Computed values

At the DSH level, Al8P6AsSb (space group Amm2) shows a calculated maximum gap around the Fermi energy of 1.711 eV and a calculated highest occupied to lowest unoccupied eigenvalue gap of 1.711 eV.

At the DFT-PBEsol level, the point defect Al_Mo in a sheet of MoTe2 (11.1% Al substitution) (remark: doubtful: the moment doesn't fit the electron count, so bands are partly filled on this k-mesh) shows a calculated maximum gap around the Fermi energy of 0.300 eV and a calculated highest occupied to lowest unoccupied eigenvalue gap of 0.000 eV.

According to r2SCAN+SOC, Cd3Hg2S6Zn (space group P3m1) has a calculated maximum gap around the Fermi energy of 0.662 eV and a calculated highest occupied to lowest unoccupied eigenvalue gap of 0.662 eV.

According to DFT-HSE06, the point defect v_P⁰ in Cu3FrNa2P2 (space group R-3m) (32-site supercell) has a calculated maximum gap around the Fermi energy of 1.215 eV and a calculated highest occupied to lowest unoccupied eigenvalue gap of 0.000 eV.